Simulation summary

Q: What does vdW-DF-cx give for Zr<sub>3</sub>ScFe<sub>2</sub>Pd<sub>2</sub> [#107] (remark: doubtful: it includes the strain energy of another functional's geometry)?
A: The enthalpy of mixing ΔH<sub>mix</sub> from the P4/mmm end members Zr<sub>2</sub>FePd and Sc<sub>2</sub>FePd is -2.329 meV atom⁻¹.

Q: What does PBEsol give for ZrScFePd [#139]?
A: The enthalpy of mixing ΔH<sub>mix</sub> from the P4/mmm end members Zr<sub>2</sub>FePd and Sc<sub>2</sub>FePd is -15.20 meV atom⁻¹, the Poisson's ratio (Hill) is 0.366, the longitudinal sound velocity v<sub>l</sub> (polycrystalline) is 5.126 km/s, the S-wave velocity of the polycrystalline material is 2.357 km/s and the Debye temperature from elastic constants is 312.0 K.